Computed values

## IrMnTaTi, film with its surfaces parallel to the (110) planes, ≈9-Å-thick layer
DFT-LDA results
remark: doubtful
maximum local spin moment: 0.000 Bohr magnetons

## ZrTiFe2H2 (C2/m)
r²SCAN results
remark: doubtful: a missing or small moment may come from starting with too little spin, or none
E$_{f}$: -0.12 eV per atom

## AgAuSr (Pnma), (110) facet, 6.0 Å thick layer
optB88-vdW results
remark: doubtful: it includes the strain energy of another functional's geometry
surface energy σ: 1.08 J/m^2

## Co$_{3}$NiPt (Cm)
DFT-LDA results
net magnetic moment μ: 1.17 μ_B/atom

## F$_{6}$Mg$_{2}$Pb (P-31m), (10-11) facet, 10.3 Å thick layer
GGA-PBEsol results
surface energy σ: 0.46 J/m^2

## Pb$_{7}$S$_{2}$Se$_{2}$SnTe$_{4}$ (I4mm)
PET-OMat-S (machine-learned potential) results
remark: doubtful: the cell and its end members may not have kept one structure
ΔH$_{mix}$ relative to Pb$_{4}$SSeTe$_{2}$ (P4mm) and Sn$_{4}$SSeTe$_{2}$ (P4mm): -2.387 meV per atom

## AgAs$_{5}$Ba$_{8}$ (I-4), neutral silver antisite on the arsenic site (site 2 of 2), 28-atom host supercell
GGA-PBEsol results
remark: doubtful: the moment doesn't fit the electron count, so bands are partly filled on this k-mesh
net spin magnetisation per cell: 1.768 Bohr magnetons
maximum local spin moment: 0.115 Bohr magnetons

## NbSb$_{4}$V (Cm)
GGA-PBEsol results
Θ$_{D}$ (elastic): 355.5 K